DFT results

OFR2 run on RhPdO2 delafossite, uniaxial [11-20] strain of -2% finished: mean density of states in a window of roughly ±0.2 eV centred on EF = 0.157 states/eV per atom, avg. Fermi velocity vF = 5.562 10⁵ m/s, energy relative to the unstrained structure = 2.045 meV per atom, axial stress under uniaxial loading (tensile positive) = -2.833 GPa
DFT (PBEsol) run on ZnGePAs (R3m), at 4 GPa finished: mean density of states in a window of roughly ±0.2 eV centred on EF = 0.074 states/eV per atom
DFT (r2SCAN) run on Ba2MgInZn2Ga4 (C222, orthorhombic), biaxial ε∥ = -1.5%, (001) plane (remark: doubtful) finished: mean density of states in a window of roughly ±0.2 eV centred on EF = 0.402 states/eV per atom
SCAN run on ordered ZrIn0.5Al0.5 (P4/mmm, tetragonal), biaxial ε∥ = +1%, (100) plane finished: mean density of states in a window of roughly ±0.2 eV centred on EF = 0.616 states/eV per atom, avg. Fermi velocity vF = 4.351 10⁵ m/s, energy relative to the unstrained structure = 2.644 meV per atom, mean in-plane stress (negative in compression) = 2.102 GPa
WC+SOC run on LaPt2Sn (R-3m, rhombohedral), in the LaPt2Ga lattice finished: mean density of states in a window of roughly ±0.2 eV centred on EF = 0.571 states/eV per atom, avg. Fermi velocity vF = 5.664 10⁵ m/s
DFT (PBEsol) run on TiNb2TaC4 (Pmm2) finished: mean density of states in a window of roughly ±0.2 eV centred on EF = 0.340 states/eV per atom, Hill shear modulus = 226.3 GPa, Young's modulus E in the Hill approximation = 547.5 GPa, Hill-averaged Poisson ratio = 0.210, longitudinal sound velocity vl (polycrystalline) = 8.299 km/s, transverse elastic wave velocity in the polycrystal = 5.030 km/s
hybrid DFT (HSE06) run on indium(III) antimonide (R-3m, rhombohedral) finished: mean density of states in a window of roughly ±0.2 eV centred on EF = 0.556 states/eV per atom, avg. Fermi velocity vF = 10.64 10⁵ m/s
DFT (r2SCAN) run on Ta4GaAlC2 (P-6m2) finished: mean density of states in a window of roughly ±0.2 eV centred on EF = 0.326 states/eV per atom
DFT (LDA) run on FeIr2Rh (I-4m2, tetragonal) finished: mean density of states in a window of roughly ±0.2 eV centred on EF = 1.191 states/eV per atom, avg. Fermi velocity vF = 3.949 10⁵ m/s, near-EF spin polarization = -7.61 %, maximum atom-resolved spin moment = 1.651 μ_B
hybrid DFT (HSE06) run on LaPtSb (P3m1) finished: mean density of states in a window of roughly ±0.2 eV centred on EF = 0.302 states/eV per atom, avg. Fermi velocity vF = 4.008 10⁵ m/s, Hill shear modulus = 36.84 GPa, Young's modulus E in the Hill approximation = 98.03 GPa, elastic modulus C11 = 180.8 GPa, elastic modulus C12 = 123.0 GPa
DFT (r2SCAN) run on Ta3B4 (Immm, orthorhombic) finished: mean density of states in a window of roughly ±0.2 eV centred on EF = 0.253 states/eV per atom
DFT (r2SCAN) run on C11b Cr2Al (I4/mmm), +1.6% biaxial strain in the (110) plane, other dimensions held finished: mean density of states in a window of roughly ±0.2 eV centred on EF = 0.790 states/eV per atom, avg. Fermi velocity vF = 2.989 10⁵ m/s, energy relative to the unstrained structure = 8.889 meV per atom, mean in-plane stress (negative in compression) = 6.939 GPa
DFT (PBEsol) run on Sc2Te (I4/mmm, tetragonal), biaxial ε∥ = +1.5%, (001) plane finished: mean density of states in a window of roughly ±0.2 eV centred on EF = 1.000 states/eV per atom, energy relative to the unstrained structure = 3.986 meV per atom, mean in-plane stress (negative in compression) = 1.828 GPa
DFT (PBEsol) run on Hf2NbAlC4 (Pmmm) finished: mean density of states in a window of roughly ±0.2 eV centred on EF = 0.140 states/eV per atom, Hill shear modulus = 171.4 GPa, Young's modulus E in the Hill approximation = 417.8 GPa, Hill-averaged Poisson ratio = 0.219, longitudinal sound velocity vl (polycrystalline) = 7.053 km/s, transverse elastic wave velocity in the polycrystal = 4.232 km/s
r2SCAN+rVV10 run on TiNi5Al4 (P4/mmm, tetragonal) finished: mean density of states in a window of roughly ±0.2 eV centred on EF = 0.622 states/eV per atom
TPSS run on vanadium(II) selenide (P6_3/mmc, hexagonal), (0001) in-plane biaxial strain of -2.4%, no out-of-plane cell relaxation (remark: not the ground state) finished: mean density of states in a window of roughly ±0.2 eV centred on EF = 0.706 states/eV per atom, avg. Fermi velocity vF = 2.666 10⁵ m/s, near-EF spin polarization = 44.40 %, maximum atom-resolved spin moment = 2.280 μ_B
PBEsol+SOC run on Eu4Sb2O (I4/mmm, tetragonal) finished: mean density of states in a window of roughly ±0.2 eV centred on EF = 1.643 states/eV per atom, maximum atom-resolved spin moment = 6.595 μ_B, maximum on-site orbital magnetic moment (absolute value) = 0.288 μ_B
DFT (PBEsol) run on BaCaIrGa (R3m) finished: mean density of states in a window of roughly ±0.2 eV centred on EF = 0.805 states/eV per atom, Hill shear modulus = 8.11 GPa, Young's modulus E in the Hill approximation = 22.05 GPa, elastic modulus C11 = 66.70 GPa, elastic modulus C12 = 47.61 GPa, elastic modulus C13 = 10.93 GPa
WC run on CaPd2Sn (R-3m, rhombohedral) finished: mean density of states in a window of roughly ±0.2 eV centred on EF = 0.504 states/eV per atom, avg. Fermi velocity vF = 7.089 10⁵ m/s
hybrid DFT (HSE06) run on Ag4CaAs2 (R-3m, rhombohedral), in the Ag4CaSb2 lattice finished: mean density of states in a window of roughly ±0.2 eV centred on EF = 0.028 states/eV per atom
DFT (PBEsol) run on TaWMo2As4 (Pmm2, orthorhombic), in the TaWMo2P4 lattice finished: mean density of states in a window of roughly ±0.2 eV centred on EF = 0.440 states/eV per atom
WC run on MoPtAl2 (P4/mmm, tetragonal), biaxial ε∥ = -3%, (001) plane finished: mean density of states in a window of roughly ±0.2 eV centred on EF = 0.771 states/eV per atom, avg. Fermi velocity vF = 2.942 10⁵ m/s
DFT (LDA) run on CuGeP2 (I-42d, tetragonal), biaxial ε∥ = +2%, (001) plane finished: mean density of states in a window of roughly ±0.2 eV centred on EF = 0.480 states/eV per atom, energy relative to the unstrained structure = 4.191 meV per atom, mean in-plane stress (negative in compression) = 2.019 GPa
DFT (PBEsol) run on CrAu2Pd (P4/mmm, tetragonal) finished: mean density of states in a window of roughly ±0.2 eV centred on EF = 0.642 states/eV per atom, avg. Fermi velocity vF = 3.269 10⁵ m/s, near-EF spin polarization = 86.10 %, Hill shear modulus = 54.46 GPa, Young's modulus E in the Hill approximation = 147.7 GPa, elastic modulus C11 = 222.2 GPa
optB86b-vdW run on TaNb2MoP4 (P3m1, trigonal), in the TaW2MoP4 lattice finished: mean density of states in a window of roughly ±0.2 eV centred on EF = 0.321 states/eV per atom
HSE03 run on CaCu4In (F-43m, cubic), uniaxial [001] strain of -0.75% finished: mean density of states in a window of roughly ±0.2 eV centred on EF = 0.411 states/eV per atom, energy relative to the unstrained structure = 0.230 meV per atom, axial stress under uniaxial loading (tensile positive) = -0.614 GPa
vdW-DF3-opt1 run on HfRhPtSi (I-4m2, tetragonal) finished: mean density of states in a window of roughly ±0.2 eV centred on EF = 0.620 states/eV per atom, avg. Fermi velocity vF = 3.484 10⁵ m/s
hybrid DFT (HSE06) run on Rh5Pd (P4/mmm, tetragonal) finished: mean density of states in a window of roughly ±0.2 eV centred on EF = 0.989 states/eV per atom
DFT (r2SCAN) run on MgY2Cu (P4/mmm, tetragonal) finished: mean density of states in a window of roughly ±0.2 eV centred on EF = 0.720 states/eV per atom, avg. Fermi velocity vF = 3.932 10⁵ m/s, direction-averaged Drude plasma frequency = 3.925 eV, ωp (basal plane) = 3.928 eV, Drude plasma frequency for light polarized along c = 3.921 eV, direction-averaged ρλ = 15.70 10⁻¹⁶ Ω m²
rVV10 run on Mn5SbTe2 (I4/mmm) finished: mean density of states in a window of roughly ±0.2 eV centred on EF = 0.481 states/eV per atom, near-EF spin polarization = -53.63 %, Hill shear modulus = 32.94 GPa, Young's modulus E in the Hill approximation = 82.67 GPa, elastic modulus C11 = 132.1 GPa, elastic modulus C12 = 64.91 GPa
PBEsol+SOC run on Sr2AgZn (Fm-3m, cubic) finished: mean density of states in a window of roughly ±0.2 eV centred on EF = 0.842 states/eV per atom, avg. Fermi velocity vF = 5.027 10⁵ m/s
hybrid DFT (HSE06) run on PbGe4 (R3m) finished: mean density of states in a window of roughly ±0.2 eV centred on EF = 0.070 states/eV per atom